Calculated properties

When the etch step (*Ge)2Ge(OH)2 + H2O(g) + NH3(g) → (*Ge)Ge(OH)3 + *GeH + NH3(g) (H2O breaking the Ge-Ge back bond, with NH3 as the proton's relay; once the site has reacted with 1 H2O) on H-Ge(111) surface with each top Ge atom singly terminated (1.25 nm² cell) is calculated with r²SCAN+rVV10, the Ge–O distance of the newly created bond at the product geometry is 1.79 Å and the Ge–H distance of the newly created bond at the product geometry is 1.53 Å.